Within GGA-PBEsol, monoclinic CuGe₂P₃ in Cc is found to have an enthalpy of formation of -0.12 eV per atom.

monoclinic P₂WO₈ in C2/m was studied in HSE03, where its theoretical widest gap in the density of states around EF equals 3.360 eV and its theoretical energy separation between the highest filled and lowest empty states equals 3.360 eV.

Within r²SCAN, the point defect La(Sr) in orthorhombic SrPb₃Te₄ (strontium lead telluride) in Cmmm (1 of 4 replaced) is found to have an a-axis length of 9.338 Å, a unit-cell parameter b of 13.20 Å, a c-axis lattice parameter of 4.641 Å, an average distance from the dopant site to its 6 nearest neighbors of 3.252 Å and a ΔV_atom/V_atom of 0.005 %.

Within GGA-PBEsol, the (100) surface of ScNi2B2C in I4/mmm (10.0 Å film) is found to have a surface energy γ of 2.59 J/m².

Within DFT-LDA, a sheet of ZrSe3 in P21/m (1 layer) is found to have a conduction band minimum below the vacuum level of 4.99 eV.

The point defect P(As)⁰ (site 2 of 4) in monoclinic Ga₆PAs₄Sb in Cm (relative to the pure elements, supercell of 36 atoms) was studied in DFT-LDA (remark: doubtful: it includes the strain energy of another functional's geometry), where its defect formation enthalpy ΔHf equals -0.09 eV.

Within r²SCAN, cubic KLaTa₂O₆ (potassium lanthanum tantalum oxide) in Fm3̄m is found to have an a-axis length of 8.050 Å.

monoclinic VIr₂Te₆ (vanadium iridium telluride) in C2/m was studied in GGA-PBEsol, where its average DOS within approximately ±0.4 eV of the Fermi level equals 0.528 states/eV per atom, its spin polarization near the Fermi level equals 26.42 % and its largest atomic spin magnetic moment equals 1.337 μB.